* RhMnO₄ (P2₁, #4): BEEF-vdW density of states within about 0.4 eV of the Fermi level 0.490 states/eV per atom, spin polarisation near the Fermi level 45.72 %, largest spin moment on one atom 2.830 μB
* TaPt3Se8 (C2/m), at 2 GPa: rVV10 density of states within about 0.4 eV of the Fermi level 0.360 states/eV per atom
* WNb₁₁ (Immm, #71), +1.5% uniaxial strain along [010]: PBEsol density of states within about 0.4 eV of the Fermi level 1.298 states/eV per atom, energy relative to the unstrained cell 0.893 meV/atom, uniaxial stress, positive in tension 0.959 GPa
* Ru₄Zr₂TiGe₂Si₂ (Immm, #71): PBEsol density of states within about 0.4 eV of the Fermi level 0.665 states/eV per atom, shear modulus (Hill average) 76.02 GPa, Young's modulus (Hill average) 202.0 GPa, Poisson's ratio (Hill average) 0.328, longitudinal speed of sound in a polycrystal 6.041 km/s, transverse speed of sound in a polycrystal 3.054 km/s
* GaFeMnV (P4₂/mmc, #131): r²SCAN (remark: doubtful: the cell isn't fully relaxed) density of states within about 0.4 eV of the Fermi level 0.729 states/eV per atom, spin polarisation near the Fermi level -19.79 %, largest spin moment on one atom 3.076 μB, energy relative to the F-43m order 28.65 meV/atom
* Cu₄Co₂Ni₅ (Cm, #8): r²SCAN density of states within about 0.4 eV of the Fermi level 0.849 states/eV per atom, spin polarisation near the Fermi level -63.70 %, largest spin moment on one atom 2.075 μB
* Al₅Co₆W (Cmmm, #65), spins alternating (001) planes: r²SCAN density of states within about 0.4 eV of the Fermi level 0.414 states/eV per atom, largest spin moment on one atom 0.891 μB
* Al₃Ga₃N₅P (Pmm2, #25), -1.5% uniaxial strain along [010]: r²SCAN (remark: doubtful: the average over energy may be far from the value at the Fermi level itself, and can even change the other way) density of states within about 0.4 eV of the Fermi level 0.032 states/eV per atom
* Al₅Mn₂Sc (I4/mmm, #139): TM density of states within about 0.4 eV of the Fermi level 0.426 states/eV per atom, largest spin moment on one atom 2.511 μB
* RhMnSrAs₂ (F222, #22): r²SCAN density of states within about 0.4 eV of the Fermi level 0.442 states/eV per atom, largest spin moment on one atom 3.273 μB
* Co₆FeMn₅ (Cmmm, #65): PBEsol density of states within about 0.4 eV of the Fermi level 0.853 states/eV per atom, spin polarisation near the Fermi level 62.25 %, largest spin moment on one atom 2.793 μB
* Sn₃TaS₂Se₆ (P3m1, #156), at 3 GPa: rev-vdW-DF2 density of states within about 0.4 eV of the Fermi level 0.232 states/eV per atom
* Ag8In2SnPbSb4 (Cmmm): SG4 (remark: doubtful) density of states within about 0.4 eV of the Fermi level 0.342 states/eV per atom
* post-spinel V₂CaO₄: r²SCAN (remark: doubtful: the average over energy may be far from the value at the Fermi level itself, and can even change the other way) density of states within about 0.4 eV of the Fermi level 0.417 states/eV per atom
* MoVB₂ (Cm, #8): PBEsol density of states within about 0.4 eV of the Fermi level 0.446 states/eV per atom, energy relative to the Amm2 order 12.95 meV/atom
* CdGeTeO₆ (P3̄1m, #162), -1.5% biaxial strain in the (0001) plane: HSE06+D3(BJ) density of states within about 0.4 eV of the Fermi level 0.409 states/eV per atom
* LaPdPtGe2 (F222), I-4m2 order: PBEsol density of states within about 0.4 eV of the Fermi level 0.625 states/eV per atom
* PbCu₂BeTe₄ (C2, #5): optPBE-vdW density of states within about 0.4 eV of the Fermi level 0.380 states/eV per atom
* AgAuLa₂Mg₄ (Pm, #6): PBEsol density of states within about 0.4 eV of the Fermi level 0.645 states/eV per atom, energy relative to the Amm2 order with 67% unlike pairs -0.952 meV/atom
* PbGe₁₄Si (P3m1, #156), at 2 GPa: optB88-vdW density of states within about 0.4 eV of the Fermi level 0.118 states/eV per atom
* Sn₂InAu₉ (P6̄m2, #187), +3% biaxial strain in the (0001) plane: LDA density of states within about 0.4 eV of the Fermi level 0.356 states/eV per atom
* GaIn₅NAs₅ (Cm, #8): AM05 density of states within about 0.4 eV of the Fermi level 0.120 states/eV per atom
* ordered Ge₀.₂₅Sn₀.₇₅S₁.₂₅Te₀.₇₅ (P3m1, #156): mBEEF density of states within about 0.4 eV of the Fermi level 0.315 states/eV per atom
* ordered Sc₃Sn₀.₅Ge₀.₅S₂ (C2/m, #12), +1% uniaxial strain along [010]: HSE06 density of states within about 0.4 eV of the Fermi level 0.406 states/eV per atom
* Pb (elemental lead) (I4/mmm, #139): PBEsol+SOC density of states within about 0.4 eV of the Fermi level 0.517 states/eV per atom
* Sc₅BSn₃ (P6₃/mcm, #193): r²SCAN density of states within about 0.4 eV of the Fermi level 0.703 states/eV per atom
* VPtGa (Cmcm), -1.5% uniaxial strain along [010]: r²SCAN density of states within about 0.4 eV of the Fermi level 0.609 states/eV per atom, largest spin moment on one atom 1.768 μB
* Cu₃Mn₂Ge (P6₃/mmc, #194): MS2 (remark: not the ground state) density of states within about 0.4 eV of the Fermi level 0.525 states/eV per atom, spin polarisation near the Fermi level -38.22 %, largest spin moment on one atom 3.894 μB
* InIrSr (Pnma, #62): r2SCAN+rVV10 density of states within about 0.4 eV of the Fermi level 0.443 states/eV per atom
* NbW3S7Te (P3m1): r2SCAN+D3(BJ)+SOC density of states within about 0.4 eV of the Fermi level 0.219 states/eV per atom
* GaNi₂Mg (Fm3̄m, #225): r²SCAN density of states within about 0.4 eV of the Fermi level 0.565 states/eV per atom
* CoVGe (P4₂/mmc, #131): PBEsol density of states within about 0.4 eV of the Fermi level 0.946 states/eV per atom, energy relative to the F-43m order 283.7 meV/atom